Calculated properties

compound & symmetry & system & method & remark & result \\
\hline
wurtzite AlN & No. 186 & Ge$_\text{Al}$-Va$_\text{N}$ complex, net spin 1 μB at charge -1 and 0 μB at charge -2, in a metastable form at charge -2 & DD-r2SCAN + one-dimensional multiphonon theory with HSE06 coupling & one charge is never the lowest (negative U); a lower electronic state was found; other routes probably dominate; depends on where the coupling is taken; such values missed their lab check badly, and real capture can be far faster & direct multiphonon capture cross-section at 300 K (electron capture at charge -1) 1.1e-18 cm² \\
substitutional F on the O site in amorphous In-Ga-O (In:Ga = 1:2) & - & at an O site originally bonded to Ga at 1.83 Å, In at 2.06 Å, In at 2.15 Å & HSE06 (relaxed in HSE06) & a learned potential made the glass; not checked against measurements; one site in one model; one of its charges may have a lower form; it settled at another place or with other bonds; includes a lasting rearrangement of the glass & transition level below conduction band (+1/-1) -0.16 eV \\
0.5 ML O(3-fold hollow)/Mo(110)-(2×1) & - & Hf atom (bonded to 10 C and 2 Cl, and to O of the surface) of intact adsorbed HfCp2Cl2, coverage 0.89 per nm² & r2SCAN on r2SCAN+rVV10 geometries & - & Bader charge of Hf (ground state) 2.24 e; Bader charge of Hf (with the core hole, counting its charge) 2.02 e; adsorbate's gain of Bader electrons with the core hole (which overstates the charge transfer) 0.82 \\
non-crystalline In–Ga–Zn oxide with [In]:[Ga]:[Zn] = 3:1:2 & - & O atom (neighbours Zn at 2.04 Å (which has 5 O), In at 2.10 Å (5 O), In at 2.18 Å (5 O), In at 2.28 Å (5 O); 2.36 Å from the defect) at an O vacancy (charge +2; the missing O was bonded to 4 In; nearest metals In at 2.3 Å, In at 2.4 Å, In at 2.5 Å, In at 2.6 Å and Ga at 3.5 Å) & r²SCAN & such values missed their lab check; a learned potential made the glass & quadrupole coupling C_Q of ¹⁷O 3.89 MHz; field-gradient asymmetry η 0.53 \\
gas-phase reaction NiCl2 + SiH4 → NiHCl + SiH3Cl & - & - & transition-state theory on CCSD(T)//PBE0-D3(BJ) & not checked against measurements; the saddle lies below the separated products; the program warned about an electronic state; a large T1 diagnostic; oxidative addition wasn't searched & log10 of the rate per molecule in s⁻¹ under 100 Pa of the co-reactant (200 °C) -2.9; log10 of the rate per molecule in s⁻¹ under 100 Pa of the co-reactant (300 °C) -1.6; log10 of the rate per molecule in s⁻¹ under 100 Pa of the co-reactant (400 °C) -0.7 \\
bare Cu(100) & - & band of the antisymmetric C-H stretch of CH3 bonded to N (2 modes per cell) at the reacting site after the step SiMe3(NMe2) → SiMe3* + NMe2*, 1.0 nm² cell & rev-vdW-DF2 & such values missed their lab check in r2SCAN+rVV10; the product may have lower forms & harmonic wavenumber (intensity-weighted mean) 2909 cm-1 \\
SiC & P63mc & interstitial N at the threading edge (a-type) dislocation, 4H polytype, Burgers vector 1/3⟨11-20⟩, line along [0001], glide plane (1-100), lowest core structure found, one defect per 10.1 Å of line & HSE06 on r2SCAN geometries & the same calculation in r2SCAN missed its lab check in Si; the clean core has a lower form, which was corrected for; may not be converged with the cell's size; a better reconstructed core would probably bind less & binding energy to the dislocation (positive if they attract, charge 0) 7.10 eV; binding energy to the dislocation (positive if they attract, charge -1) 7.38 eV \\
wurtzite GaN & - & Li$_\text{Ga}$-Zn$_\text{Ga}$ complex, charge -1, spin 1, about Cs symmetry, nucleus: Li with 4 N at 1.94 to 2.28 Å, part of the defect, 2.28 Å from the atom with the most spin & r2SCAN on HSE06 geometries & - & isotropic ⁷Li hyperfine coupling a -6.36 MHz; axial ⁷Li hyperfine coupling b (A∥ = a + 2b) -1.47 MHz; quadrupole coupling eQVzz/h of ⁷Li 0.33 MHz; net spin on the atom (in its Voronoi cell) 0.053 electrons \\